Computed values

Compound  System  Functional  Remark  Result
pristine p(2×2)-reconstructed Si(100) with buckled dimers  F atom (bonded to C, and to Si of the surface) of intact adsorbed CH3F, adsorbed at a surface density of 0.85 × 10¹⁴ per cm²  r2SCAN+rVV10  -  bond length F-C 1.46 Å; bond length F-Si (to the surface) 2.03 Å; height above the adsorbate-free surface's top heavy atom 1.3 Å
quartz-type GeO₂  O vacancy (V_{O}), net charge 0 e  r2SCAN meta-GGA  the vacancy's electrons may be shared out unevenly  Bader charge of Ge (one atom 3.6 Å from the defect's centre) 2.52 e; Bader charge of O (one atom 3.6 Å from the defect's centre) -1.26 e; Bader charge of O (one atom 5.2 Å from the defect's centre) -1.26 e; Bader charge of O (one atom 5.4 Å from the defect's centre) -1.26 e